First-principles data

Within optB86b-vdW on r²SCAN geometries, Cd on Nb's site in Nb2N in P-31m (rich limits set by the pure elements or spontaneous vacancies, ignoring other compounds) (remark: not checked against measurements) is found to have a solution energy (Nb-rich, Cd from bulk Cd) of 3.13 eV and a solution energy (N-rich, Cd from bulk Cd) of 1.55 eV.

an extra Au atom in OSG (SiCOH) with a methyl group on every Si (charge -1, Fermi level at mid-gap, mean over cells' lowest sites) was studied in DFT-r2SCAN (remark: not checked against measurements; the glass is a bond-switching model), where its solution energy (against bulk Au) equals 3.00 eV and its solution energy (against a free Au atom) equals -0.43 eV.